DFT results

Calculations on *CCHCHCHO → *CCHCHCO + *H over Ru(10-11) with RPBE//rev-vdW-DF2 (remark: not checked against measurements) yield a reaction energy (each species adsorbed separately) of -0.37 eV. With r2SCAN+rVV10//rev-vdW-DF2, we obtain for the ligand-dissociation step Mo(N(CH₃)₂)* ⟶ Mo* + N(CH₃)₂* at the Mo(321) surface (remark: this method puts whole depositions too far uphill) a reaction energy (each species adsorbed separately) of -0.36 eV. With RPBE//rev-vdW-DF2, we obtain for the reaction WF5* → WF4* + F* on W(110) (remark: this method puts whole depositions too far uphill) a reaction energy (each species adsorbed separately) of -0.55 eV. With rev-vdW-DF2, we obtain for *NHN → *NH + *N over Rh(211) (remark: not checked against measurements) a reaction energy (each species adsorbed separately) of -0.92 eV. With ωB97M-V//r2SCAN+rVV10, we obtain for the reaction [C2H3O2]* + Hf(NMe2)4 → NMe2* + [C2H3O2]Hf(NMe2)3 (Hf(NMe2)4 = tetrakis(dimethylamido)hafnium) at a full inhibitor layer of acetic acid (bound by AcOH + OH* → C2H3O2* + H2O; 0.7 per nm²) on methylated amorphous SiO₂ as a model for SiOCH, with 2.8 Si–CH₃ nm⁻² and 1.4 OH nm⁻² (in-plane cell area 1.45 nm²) (remark: not checked against measurements; one patch of a glass that a learned potential made; the by-product is still bonded; the slab may have a lower form) a reaction energy (from the separated reactants to an intermediate that still holds the by-product) of -0.92 eV.